{"formula": "baddeleyite (zirconium oxide)", "case": "complex of Hf substituting for Zr and C substituting for O, charge +1, spin 1/2, on the O site with 3 Zr at a mean 2.09 Å, about C1 symmetry, nucleus: Zr with 7 O at 2.04 to 2.29 Å, 3.15 Å from the atom with the most spin", "xc": "r2SCAN on HSE06 geometries", "remark": "the isotropic part is numerically unsure by about 3 MHz; the isotropic part lacks core polarization; in a test radical the isotropic part was over 25% off the all-electron value", "isotropic hyperfine parameter a for zirconium-91 [MHz]": -15.4}
{"formula": "ordered Hf0.5Zr0.5O2", "sg": "Pc, no. 7", "case": "complex of N substituting for O and La substituting for Zr, polar orthorhombic phase, Hf and Zr in alternate (001) planes, charge +1, spin 1/2, on the O site with 2 Hf and 2 Zr at a mean 2.19 Å, about C1 symmetry, nucleus: Zr with 6 O at 1.97 to 2.25 Å and 1 N at 2.17 Å, 2.17 Å from the atom with the most spin", "xc": "PBEsol on HSE06 geometries", "remark": "the isotropic part is numerically unsure by about 3 MHz; the isotropic part lacks core polarization", "isotropic hyperfine parameter a for zirconium-91 [MHz]": 5.28}